Q: What does HSE06 with r2SCAN's spin-orbit shift give for a bilayer with HgI2 on top of antimonene?
A: The calculated Eg(bottom layer) is 1.47 eV and the calculated Eg(top layer) is 2.56 eV.

Q: What does HSE06 with r2SCAN's spin-orbit shift give for WSSe on TiNBr (remark: unreliable, as it has next to no gap)?
A: The calculated Eg(bottom layer) is 1.60 eV and the calculated Eg(top layer) is 1.90 eV.

Q: What does HSE06 with r2SCAN's spin-orbit shift give for Sb2Te2Se on WSe2?
A: The calculated Eg(bottom layer) is 1.72 eV and the calculated Eg(top layer) is 0.762 eV.

Q: What does HSE06 with r2SCAN's spin-orbit shift give for a bilayer with CF on top of MoSi2N4?
A: The calculated Eg(bottom layer) is 2.40 eV and the calculated Eg(top layer) is 4.91 eV.

Task: estimate the HSE06 with r2SCAN's spin-orbit shift result for a bilayer with WSi2N4 on top of WTe2.
Answer: calculated Eg(bottom layer) 1.14 eV and calculated Eg(top layer) 2.73 eV

Q: What does HSE06 with r2SCAN's spin-orbit shift give for a bilayer with WSi2N4 on top of ZrNBr?
A: The calculated Eg(bottom layer) is 2.58 eV and the calculated Eg(top layer) is 2.73 eV.

Q: What does HSE06 with r2SCAN's spin-orbit shift give for ZrSe2 on WS2?
A: The calculated Eg(bottom layer) is 2.04 eV and the calculated Eg(top layer) is 1.08 eV.

Task: estimate the HSE06 with r2SCAN's spin-orbit shift result for a bilayer with WSTe on top of MoSeTe.
Answer: calculated Eg(bottom layer) 1.59 eV and calculated Eg(top layer) 1.65 eV

Task: estimate the HSE06 with r2SCAN's spin-orbit shift result for a bilayer with ScOBr on top of W0.5Mo0.5Te2.
Answer: calculated Eg(bottom layer) 1.29 eV and calculated Eg(top layer) 4.83 eV

Task: estimate the HSE06 with r2SCAN's spin-orbit shift result for a bilayer with MoTeSe on top of HfSe2.
Answer: calculated Eg(bottom layer) 1.13 eV and calculated Eg(top layer) 1.59 eV

Q: What does HSE06 with r2SCAN's spin-orbit shift give for a bilayer with WTe2 on top of In2Se3-oct (remark: unreliable, as it has next to no gap)?
A: The calculated Eg(bottom layer) is 1.50 eV and the calculated Eg(top layer) is 1.14 eV.

Task: estimate the HSE06 with r2SCAN's spin-orbit shift result for SrFI on In2Se3-oct.
Answer: calculated Eg(bottom layer) 1.50 eV and calculated Eg(top layer) 5.42 eV